HfNbMoZn in P4mm
functional: r2SCAN
bulk modulus: 155 GPa

C12H11ClN4O2 in P-1
functional: r²SCAN+rVV10
E(VB) − E(VB−1): 0.05 eV